Computed values

orthorhombic WP was studied in PBE+rVV10L (remark: doubtful: it includes the strain energy of another functional's geometry), where its formation energy per atom equals -0.40 eV/atom.